crystal & space group & system & functional & remark & E$_{surf}$ [J/m^2] \\
\hline
NaMg2AlS4 & I-42m & (100) surface, 15.0 Å film & DFT-PBEsol & - & 0.74 \\
orthorhombic iron monoaluminide & Imma & (0 0 1)-oriented surface, d$_{slab}$ = 16.3 Å & DFT-HSE06 & doubtful: it includes the strain energy of another functional's geometry & 1.13 \\
LiRhSe2 & P-3m1 & (10-10) surface, 9.8 Å film & DFT-PBEsol & - & 0.86 \\
tetragonal Ir$_{5}$Pt & P4/mmm & (1 1 0)-oriented surface, d$_{slab}$ = 7.7 Å & r²SCAN+SOC & doubtful: it includes the strain energy of another functional's geometry & 2.92 \\
Sc2S2Te & Immm & (010) surface, 5.1 Å film & DFT-HSE06 & - & 0.31 \\
MgPb3S2Se2 & R-3m & (10-10) surface, 4.7 Å film & PET-OMat-S (machine-learned potential) & - & 0.18 \\
rhombohedral V$_{4}$Cr & R$\bar{3}$m & (10$\bar{1}$1)-oriented surface, d$_{slab}$ = 13.8 Å & r²SCAN-L & doubtful: it includes the strain energy of another functional's geometry & 2.94 \\
tetragonal VNiGa & I4mm & (1 1 0)-oriented surface, d$_{slab}$ = 15.1 Å & DFT-PBEsol & - & 2.05 \\
tetragonal Pt$_{2}$Pd$_{3}$Cu & P4/mmm & (1 1 0)-oriented surface, d$_{slab}$ = 3.9 Å & DFT-PBEsol & - & 2.06 \\
hexagonal ZrRuAl & P$\bar{6}$2m & (10$\bar{1}$0)-oriented surface, d$_{slab}$ = 8.4 Å & DFT-PBEsol & - & 1.92 \\
LiF2H & R-3m & (10-10) surface, 4.3 Å film & DFT-r2SCAN & - & 0.69 \\
tetragonal PtPd$_{8}$ & I4/mmm & (0 0 1)-oriented surface, d$_{slab}$ = 5.8 Å & DFT-PBEsol & - & 1.96 \\